Rb3NaMnCl6 [R-3m]; r²SCAN+U+rVV10 shifted to the HSE06 gap; refractive index in the long-wavelength limit 1.59; clamped-ion dielectric permittivity ε(∞) 2.52; 589 nm refractive index 1.61; long-wavelength birefringence 0.000; double refraction for 589 nm light 0.000; Abbe value 45
K4InI5 [I4/mmm]; r²SCAN+rVV10 shifted to the HSE06 gap; refractive index in the long-wavelength limit 1.92; clamped-ion dielectric permittivity ε(∞) 3.70; 589 nm refractive index 2.05; long-wavelength birefringence 0.057; double refraction for 589 nm light 0.128; photon energy at which the direct absorption coefficient reaches 1 μm⁻¹ 2.48 eV
CsPb2GaF8 [P-1]; r²SCAN shifted to the HSE06 gap; refractive index in the long-wavelength limit 1.66; clamped-ion dielectric permittivity ε(∞) 2.75; 589 nm refractive index 1.68; long-wavelength birefringence 0.034; double refraction for 589 nm light 0.035; Abbe value 44
Gd2(CN2)NI [Cmmm]; r²SCAN shifted to the HSE06 gap; refractive index in the long-wavelength limit 2.33; clamped-ion dielectric permittivity ε(∞) 5.43; 589 nm refractive index 2.43; long-wavelength birefringence 0.148; double refraction for 589 nm light 0.157; photon energy at which the direct absorption coefficient reaches 1 μm⁻¹ 3.34 eV
Rb2KVF6 [P-1]; r²SCAN+U shifted to the HSE06 gap; refractive index in the long-wavelength limit 1.45; clamped-ion dielectric permittivity ε(∞) 2.10; 589 nm refractive index 1.46; long-wavelength birefringence 0.002; double refraction for 589 nm light 0.002; Abbe value 86
K6Si2O7 [P2_1/c]; r²SCAN shifted to the HSE06 gap; refractive index in the long-wavelength limit 1.56; clamped-ion dielectric permittivity ε(∞) 2.45; 589 nm refractive index 1.58; long-wavelength birefringence 0.006; double refraction for 589 nm light 0.007; Abbe value 58
RbIrCl6 [R-3m]; r²SCAN+rVV10 shifted to the HSE06 gap; refractive index in the long-wavelength limit 2.59; clamped-ion dielectric permittivity ε(∞) 6.69; 589 nm refractive index 2.01; long-wavelength birefringence 0.205; double refraction for 589 nm light 0.482; photon energy at which the direct absorption coefficient reaches 1 μm⁻¹ 1.24 eV
BaEuCu2Te2F2 [P4mm]; r²SCAN shifted to the HSE06 gap; refractive index in the long-wavelength limit 2.44; clamped-ion dielectric permittivity ε(∞) 5.96; 589 nm refractive index 2.63; long-wavelength birefringence 0.133; double refraction for 589 nm light 0.182; photon energy at which the direct absorption coefficient reaches 1 μm⁻¹ 2.65 eV
CsNiRuCl6 [P312]; r²SCAN+U+rVV10 shifted to the HSE06 gap; refractive index in the long-wavelength limit 1.83; clamped-ion dielectric permittivity ε(∞) 3.34; 589 nm refractive index 1.91; long-wavelength birefringence 0.075; double refraction for 589 nm light 0.143; photon energy at which the direct absorption coefficient reaches 1 μm⁻¹ 2.23 eV
BaSiTe3 [P-1]; r²SCAN+rVV10 shifted to the HSE06 gap; refractive index in the long-wavelength limit 2.80; clamped-ion dielectric permittivity ε(∞) 7.82; 589 nm refractive index 3.44; long-wavelength birefringence 0.253; double refraction for 589 nm light 0.719; photon energy at which the direct absorption coefficient reaches 1 μm⁻¹ 1.76 eV
C16H12ClNO3 [P-1]; r²SCAN+rVV10 shifted to the HSE06 gap; refractive index in the long-wavelength limit 1.80; clamped-ion dielectric permittivity ε(∞) 3.25; 589 nm refractive index 1.86; long-wavelength birefringence 0.228; double refraction for 589 nm light 0.265; Abbe value 19
CaCd2ZnO4 [P2/m]; r²SCAN shifted to the HSE06 gap; refractive index in the long-wavelength limit 2.12; clamped-ion dielectric permittivity ε(∞) 4.50; 589 nm refractive index 2.22; long-wavelength birefringence 0.018; double refraction for 589 nm light 0.024; photon energy at which the direct absorption coefficient reaches 1 μm⁻¹ 2.81 eV
PtGa2Br8 [C2/m]; r²SCAN+rVV10 shifted to the HSE06 gap; refractive index in the long-wavelength limit 1.96; clamped-ion dielectric permittivity ε(∞) 3.85; 589 nm refractive index 2.02; long-wavelength birefringence 0.167; double refraction for 589 nm light 0.193; Abbe value 20
Nb2TeO8 [C2/m]; r²SCAN shifted to the HSE06 gap; refractive index in the long-wavelength limit 1.99; clamped-ion dielectric permittivity ε(∞) 3.95; 589 nm refractive index 2.04; long-wavelength birefringence 0.135; double refraction for 589 nm light 0.149; Abbe value 29
orthorhombic NH3BH3; r²SCAN+rVV10 shifted to the HSE06 gap; refractive index in the long-wavelength limit 1.54; clamped-ion dielectric permittivity ε(∞) 2.37; 589 nm refractive index 1.55; long-wavelength birefringence 0.061; double refraction for 589 nm light 0.065; Abbe value 57
FeScO3 [Pnma]; r²SCAN+U shifted to the HSE06 gap; refractive index in the long-wavelength limit 2.24; clamped-ion dielectric permittivity ε(∞) 5.04; 589 nm refractive index 2.34; long-wavelength birefringence 0.093; double refraction for 589 nm light 0.110; Abbe value 18
Zn2GeF6 [P-31m]; r²SCAN shifted to the HSE06 gap; refractive index in the long-wavelength limit 1.66; clamped-ion dielectric permittivity ε(∞) 2.77; 589 nm refractive index 1.69; long-wavelength birefringence 0.007; double refraction for 589 nm light 0.005; Abbe value 34
C4H8K2N4NiO10 [P21/c]; r²SCAN+U+rVV10 shifted to the HSE06 gap; refractive index in the long-wavelength limit 1.73; clamped-ion dielectric permittivity ε(∞) 2.98; 589 nm refractive index 1.76; long-wavelength birefringence 0.307; double refraction for 589 nm light 0.346; Abbe value 26
NdPaSe4 [C2/m]; r²SCAN+rVV10 shifted to the HSE06 gap; refractive index in the long-wavelength limit 2.60; clamped-ion dielectric permittivity ε(∞) 6.76; 589 nm refractive index 2.98; long-wavelength birefringence 0.379; double refraction for 589 nm light 0.621; photon energy at which the direct absorption coefficient reaches 1 μm⁻¹ 2.17 eV
Cs2PdIrO4 [Amm2]; r²SCAN shifted to the HSE06 gap; refractive index in the long-wavelength limit 1.98; clamped-ion dielectric permittivity ε(∞) 3.91; 589 nm refractive index 2.18; long-wavelength birefringence 0.614; double refraction for 589 nm light 0.993; photon energy at which the direct absorption coefficient reaches 1 μm⁻¹ 2.60 eV
GaSnBrCl2 [P2_1/m]; r²SCAN+rVV10 shifted to the HSE06 gap; refractive index in the long-wavelength limit 2.09; clamped-ion dielectric permittivity ε(∞) 4.36; 589 nm refractive index 2.19; long-wavelength birefringence 0.075; double refraction for 589 nm light 0.096; Abbe value 14
RbNaCd2Br6 [R3]; r²SCAN+rVV10 shifted to the HSE06 gap; refractive index in the long-wavelength limit 1.90; clamped-ion dielectric permittivity ε(∞) 3.62; 589 nm refractive index 1.97; long-wavelength birefringence 0.002; double refraction for 589 nm light 0.004; Abbe value 16
calcite-type FeBO3; r²SCAN+U shifted to the HSE06 gap; refractive index in the long-wavelength limit 2.04; clamped-ion dielectric permittivity ε(∞) 4.18; 589 nm refractive index 2.13; long-wavelength birefringence 0.071; double refraction for 589 nm light 0.073; Abbe value 16 [lab value: refractive index = 2.1 (calcite type, single crystal, at 525 nm)]
NpI3Br [Cmcm]; r²SCAN+rVV10 shifted to the HSE06 gap; refractive index in the long-wavelength limit 2.17; clamped-ion dielectric permittivity ε(∞) 4.72; 589 nm refractive index 2.51; long-wavelength birefringence 0.233; double refraction for 589 nm light 0.539; photon energy at which the direct absorption coefficient reaches 1 μm⁻¹ 2.07 eV